DFT results

AgCu4 (C2/m), (0 0 1) slab, t_film = 12.4 Å / rev-vdW-DF2 / work function φ: 4.61 eV
Hf2Si (I4/mcm), Pb substituting for Hf, 1 in 16 / PET-OMAD-S (machine-learned potential) / substitutional energy: 1.97 eV
PtPd2Te6 (R-3), (11-20) slab, t_film = 10.5 Å / DFT (PBEsol) / work function φ: 4.90 eV
zinc silicate phase II, Pt(Si), 1 in every 4 substituted / TASK / cell spin magnetic moment: 1.998 Bohr magnetons / maximum atom-resolved spin moment: 0.976 Bohr magnetons
Cs2Li3GaO4 (Ibam), Ni substituting for Li (site 2 of 2), 1 in 12 / evGW0@r2SCAN / computed widest band gap in the vicinity of the Fermi level: 2.555 eV / computed energy separation between the highest filled and lowest empty states: 2.555 eV
K2HOBr (P21/m), (100) surface, 6.3 Å film / DFT (PBEsol) / ionization energy: 4.48 eV
magnesium orthogermanate (Pbam), (0 1 0) slab, t_film = 9.0 Å / HSE06 hybrid DFT / computed E_gap: 5.07 eV; vs expt.: Mg2GeO4 (spinel, Fd-3m): optical gap = 5.1 eV (film, spectroscopic ellipsometry)
IrNi3 (P4/mmm), (1 1 0) slab, t_film = 11.0 Å / r2SCAN meta-GGA / mean nearest-neighbor separation: 2.439 angstrom / height difference between the highest and lowest nuclei in the film: 9.227 angstrom / minimum atomic pair distance r_min: 2.375 angstrom
In3Ga9Al12Ge2As22 (P1), closely spaced impurity pair / HSE06 hybrid DFT (remark: doubtful) / computed widest band gap in the vicinity of the Fermi level: 0.839 eV
CsRbAu2O2 (Immm) / DFT-LDA (remark: doubtful: it includes the strain energy of another functional's geometry) / excess enthalpy over a mechanical mixture of I4/mmm RbAuO and I4/mmm CsAuO: 5.763 meV/atom
IrPt7 (Fm-3m), V(Pt)^{×} (next to 2 Ir and 10 Pt), 32-atom host supercell / HSE06 hybrid DFT / DOS within ~0.4 eV of EF: 1.077 states/eV per atom
YZrN2 (P4/mmm), V(Y)^{×}, 32-atom cell, chemical potentials of the pure elements / PET-MAD-S 1.6 (machine-learned potential) / defect formation enthalpy ΔHf: 4.48 eV
Na3Tl2Br5 (C2/m), V(Br)^{×} (6-fold site), 30-atom host supercell / r2SCAN meta-GGA / cell spin magnetic moment: 1 Bohr magnetons / maximum atom-resolved spin moment: 0.132 Bohr magnetons
ordered Zn0.375Cd0.625Te (P1) / DFT (PBEsol) / conduction-band effective mass: 0.12 m_e
Pt3Sn (P6_3/mmc), (0001) slab, t_film = 9.2 Å / DFT (PBEsol) / work function φ: 5.21 eV
RbCrS2O8 (P-3), Se substituting for S, 1 in 6 / r2SCAN+rVV10 / cell spin magnetic moment: 9 Bohr magnetons / maximum atom-resolved spin moment: 2.554 Bohr magnetons